Calculated properties

We ran DFT (r2SCAN) on the Sc-Ti-Mn compound ScTi<sub>2</sub>Mn<sub>9</sub> [R-3m] and found that its maximum ρλ over the transport axes is 33.4 ×10⁻¹⁶ Ω m² and its current spin polarisation P is 37 %.

We ran DFT (r2SCAN) on the Mo-Pd-Zn compound MoPd<sub>12</sub>Zn<sub>3</sub> [P4/mmm] and found that its maximum ρλ over the transport axes is 33.9 ×10⁻¹⁶ Ω m².